Computed values

Compound & Space group & Case & Method & Remark & Result & measured \\
\hline
Cs2NiH4 & I4/mmm & (100) surface, 15.2 Å film & HSEsol & - & calculated E$_{g}$^dir 2.652 eV & - \\
intermetallic La$_{2}$CoAg & #11 & (110) surface plane, t$_{film}$ = 10.3 Å & PBEsol & - & DOS within ~0.2 eV of E$_{F}$ 0.809 states/eV per atom & - \\
intermetallic RhCoHgGa & #216 & - & PBEsol+DMFT & - & maximum dynamically screened moment of a d shell in the paramagnetic state 0.519 μB; maximum instantaneous local moment of a d shell 1.489 μB; effective mass enhancement 1.889 & - \\
MnP-type FeAs & #62 & (001) surface plane, t$_{film}$ = 5.9 Å & r2SCAN & not the ground state; doubtful & vacuum work function 5.05 eV & - \\
CsClF$_{6}$ & #148 & - & r2SCAN+SOC & doubtful: it includes the strain energy of another functional's geometry & heat of formation -1.29 eV atom⁻¹ & - \\
L12 Pt$_{3}$In & #221 & (111) surface plane, t$_{film}$ = 11.5 Å & r2SCAN & - & calculated band gap 0.00 eV & bulk Pt3In (Cu3Au type, Pm-3m): band gap 0 eV (a metal, no gap) \\
Al$_{2}$SiSe & #122 & - & LDA & - & K$_{0}$ 66 GPa & - \\
CrP$_{2}$ (chromium phosphide) & #12 & (100) surface plane, t$_{film}$ = 7.1 Å & HSE03 & - & calculated band gap 0.00 eV & - \\
Cu2ZnHg3B2Se8 & C2 & - & PBEsol & - & excess enthalpy over a mechanical mixture of I$\bar{4}$ CuHg$_{2}$BSe$_{4}$ and I$\bar{4}$ CuZn$_{2}$BSe$_{4}$ -1.415 meV atom⁻¹ & - \\
MgCN$_{2}$ & #122 & (110) surface plane, t$_{film}$ = 12.6 Å & HISS & doubtful: the cells may differ in a second way, such as a distortion that only some of them made, so their differences needn't come from the stated change & EA 1.70 eV & - \\
Zr2Ni3CuGa2 & P3m1 & (11-20) surface, 8.2 Å film & PBEsol & - & specific surface energy 2.08 J/m^2 & - \\
La$_{2}$NiAl$_{4}$Ge$_{2}$ (lanthanum nickel aluminum germanide) & #139 & (100) surface plane, t$_{film}$ = 8.5 Å & r2SCAN+rVV10 & - & DOS within ~0.2 eV of E$_{F}$ 0.471 states/eV per atom & - \\
Ge$_{5}$Si$_{4}$C & #44 & $\mathrm{Ga_{Si}}$ (site 1 of 4), 1 out of 20 & r2SCAN & - & unit cell dimension a 3.762 angstrom; b lattice parameter 3.800 angstrom; lattice constant c 26.96 angstrom; average distance from the dopant site to its 4 nearest neighbors 2.344 angstrom; atomic volume change ΔΩ/Ω$_{0}$ 0.436 % & - \\
intermetallic CoPt$_{3}$Cu$_{3}$ & #160 & (11$\bar{2}$0) surface plane, t$_{film}$ = 6.6 Å & r2SCAN & - & net magnetic moment μ 0.34 μB per atom & - \\
Hf5C3Sn2 & P-1 & - & OFR2 & - & DOS within ~0.4 eV of E$_{F}$ 0.278 states/eV per atom & - \\
intermetallic ScCu$_{5}$ & #216 & $\mathrm{V_{Cu}}^{×}$ (16-fold site), supercell of 48 atoms & r2SCAN & - & average outward breathing displacement of the defect's nearest neighbours 0.024 angstrom; greatest distance moved by any host atom 0.033 angstrom & - \\
intermetallic Ca$_{4}$Ag$_{2}$ZnGa & #166 & (11$\bar{2}$0) surface plane, t$_{film}$ = 12.8 Å & HSE06 & doubtful: it includes the strain energy of another functional's geometry & specific surface energy 0.67 J/m^2 & - \\
intermetallic Ti$_{2}$Pt$_{3}$Zn & #12 & (100) surface plane, t$_{film}$ = 4.1 Å & LDA & doubtful: it includes the strain energy of another functional's geometry & specific surface energy 2.43 J/m^2 & - \\
intermetallic Fe$_{3}$Co$_{2}$Ni & #156 & (11$\bar{2}$0) surface plane, t$_{film}$ = 7.3 Å & HSE06 & not the ground state & net magnetic moment μ 2.30 μB per atom & - \\
Ir$_{4}$Sb$_{3}$AsTe$_{4}$ & #1 & - & LDA & - & calculated band gap 0.61 eV & - \\
Nb$_{2}$Co$_{2}$SiGe & #115 & - & r2SCAN & - & volume per atom 14.9 Å3/atom & - \\
CaLaCuSe$_{2}$Te & #63 & $\mathrm{Zn_{Cu}}$, 1 out of 6 & r2SCAN & - & unit cell dimension a 4.153 angstrom; b lattice parameter 13.77 angstrom; lattice constant c 11.81 angstrom; average distance from the dopant site to its 4 nearest neighbors 2.547 angstrom; atomic volume change ΔΩ/Ω$_{0}$ 0.815 % & - \\
NaHgPS$_{4}$ & #82 & (100) surface plane, t$_{film}$ = 12.7 Å & HSE06 & doubtful: the cells may differ in a second way, such as a distortion that only some of them made, so their differences needn't come from the stated change & calculated E$_{g}$^dir 3.375 eV & - \\
NbAuAl & P-6m2 & (11-20) surface, 8.7 Å film & LDA & - & calculated band gap 0.00 eV & - \\